Calculated properties

ordered Ti2Ru3BiSb0.5As0.5 [Cm, No. 8], -3% (001) biaxial strain by r²SCAN -> calculated minimum direct band gap 0.314 eV
ordered In0.25Al0.75P [Amm2, No. 38] by GLLB-SC -> effective mass of electrons 0.35 m_0
Pb5TaSb3O15 [P3m1, No. 156] by HSE -> calculated minimum direct band gap 2.897 eV
Ti4CoCu8Al3 [P4/mmm, No. 123], +1.6% (001) biaxial strain by r²SCAN (remark: doubtful) -> strain-induced change in total energy 2.624 meV per atom, average in-plane normal stress (+ tensile, − compressive) 1.876 GPa
ordered Zr0.75Ti0.25S2 [R-3m, No. 166], at p = 3 GPa by PET-MAD-S 1.6+D3(BJ) (machine-learned potential) -> atomic volume 20.8 Å3/atom
CoPt4 [I4/mmm, No. 139], +1.6% (001) biaxial strain by GGA-PBEsol -> lattice parameter a 2.764 Å, lattice parameter c 18.79 Å, ρ 19.41 g/cm3, avg. NN distance rNN 2.665 Å, minimum first-shell coordination distance d_min of Co 2.599 Å, longest Co–neighbour distance in the first coordination sphere 2.764 Å
FeNi7 [P-6m2, No. 187] by EAM (force field) -> elastic constant C44 50.92 GPa, Poisson's ratio (Voigt–Reuss–Hill average) 0.306, longitudinal wave speed cL in a polycrystal 5.245 km/s, shear sound speed (polycrystalline) 2.775 km/s, Debye temperature ΘD from the average sound velocity 414.4 K
AgAs2BiSe6, nanosheet by GGA-PBEsol (remark: doubtful) -> electron affinity 4.96 eV
Cu2InSn [Pmc21, No. 26] by HSE -> calculated band-gap energy 0.00 eV
Ba2LaAu [Pmmn, No. 59] by PET-OMat-S (machine-learned potential) -> E_form -0.28 eV/atom
Nb2Co5NiAl4 [I4/mmm, No. 139] by HSE -> density of states N(E) averaged over approximately EF ± 0.4 eV 0.292 states/eV per atom
InPO4 [P6222, No. 180] by GW (G₀W₀@HSE06) -> calculated band-gap energy 6.79 eV [expt.: InPO4 (orthorhombic, Cmcm): band gap = 4.5 eV]
CaSnCl4 [C2/m] by TASK -> effective mass of electrons 1.04 m_0
AuCl3 [P21/c, No. 14] by HLE17 -> effective mass of electrons 2.25 m_0
α-PbO [P4/nmm], +2.25% shear strain between [100] and [001] by rVV10 -> effective mass of electrons 0.31 m_0
PuS [P63/mmc], started as wurtzite by r²SCAN -> calculated band-gap energy 0.00 eV [expt.: PuS (Fm-3m): band gap = 0.24 eV]